Calculated properties

DFT (r2SCAN) gives Ga2Pt8LaCa in #191 an average Bader volume of Ca of 13.5 Å^3, an average Bader volume of La of 20.8 Å^3, an average Bader volume of Pt of 20.1 Å^3 and an average Bader volume of Ga of 11.8 Å^3.
DFT (r2SCAN) predicts that GaAuAg6 in #123 has an average Bader volume of Ag of 16.9 Å^3, an average Bader volume of Au of 19.9 Å^3 and an average Bader volume of Ga of 15.6 Å^3.
DFT (r2SCAN) predicts that Zn2RhY8 in #12 has an average Bader volume of Y of 22.0 Å^3, an average Bader volume of Rh of 43.0 Å^3 and an average Bader volume of Zn of 37.2 Å^3.
r²SCAN+rVV10 gives C20H18O in #2 an average Bader volume of C of 10.0 Å^3, an average Bader volume of H of 6.6 Å^3 and an average Bader volume of O of 16.8 Å^3.
r²SCAN+rVV10 predicts that Ba3Sc2Bi4 in C2/m has an average Bader volume of Ba of 31.4 Å^3, an average Bader volume of Sc of 15.0 Å^3 and an average Bader volume of Bi of 56.2 Å^3.
r²SCAN+rVV10 gives MgAg2Rb3Br9 in #164 an average Bader volume of Rb of 29.5 Å^3, an average Bader volume of Ag of 16.7 Å^3, an average Bader volume of Mg of 5.8 Å^3 and an average Bader volume of Br of 36.2 Å^3.
r²SCAN+rVV10 predicts that KFr2Br3 in #164 has an average Bader volume of Fr of 45.6 Å^3, an average Bader volume of K of 23.1 Å^3 and an average Bader volume of Br of 48.3 Å^3.
DFT (r2SCAN) predicts that TiNaSe2 in #166 has an average Bader volume of Na of 9.2 Å^3, an average Bader volume of Ti of 10.6 Å^3 and an average Bader volume of Se of 32.5 Å^3.